- Sb2S5 [P21212, No. 18]: a fit to the RPA's screening (on r2SCAN's bands) inverse screening length 1.18 Å⁻¹
- AlVO4 [Cmcm, No. 63]: a fit to the RPA's screening (on r2SCAN's bands) inverse screening length 1.43 Å⁻¹
- γ-LiBO2: a fit to the RPA's screening (on r2SCAN's bands) inverse screening length 1.54 Å⁻¹
- NaCuAl2Te4 [Pc, No. 7]: a fit to the RPA's screening (on r2SCAN's bands) inverse screening length 1.12 Å⁻¹
- Cs2Te2S [P21, No. 4]: a fit to the RPA's screening (on r2SCAN's bands) inverse screening length 1.11 Å⁻¹
- BeSn(PO4)2 [C2]: a fit to the RPA's screening (on r2SCAN's bands) inverse screening length 1.46 Å⁻¹
- Mg3TeSe2 [Cc, No. 9]: a fit to the RPA's screening (on r2SCAN's bands) inverse screening length 1.12 Å⁻¹
- Li3Mg2ZnAs3 [I-4m2]: a fit to the RPA's screening (on r2SCAN's bands) inverse screening length 1.14 Å⁻¹
- Ga15P5Se11 [Cm, No. 8]: a fit to the RPA's screening (on r2SCAN's bands) inverse screening length 1.21 Å⁻¹
- Li2MgSe2 [P42/nmc, No. 137]: a fit to the RPA's screening (on r2SCAN's bands) inverse screening length 1.14 Å⁻¹
- ordered Na1.5Li1.5As [Cmce, No. 64]: a fit to the RPA's screening (on r2SCAN's bands) inverse screening length 1.04 Å⁻¹
- DyHfN2I [P3m1, No. 156]: a fit to the RPA's screening (on r2SCAN's bands) inverse screening length 1.34 Å⁻¹
- LiAl3SiSb2 [P3m1, No. 156]: a fit to the RPA's screening (on r2SCAN's bands) inverse screening length 1.14 Å⁻¹
- SiC [Pbca]: a fit to the RPA's screening (on r2SCAN's bands) inverse screening length 1.41 Å⁻¹
- Rh2O3 [R-3c]: a fit to the RPA's screening (on r2SCAN's bands) inverse screening length 1.50 Å⁻¹
- BiGeAsO6 [P312, No. 149]: a fit to the RPA's screening (on r2SCAN's bands) inverse screening length 1.40 Å⁻¹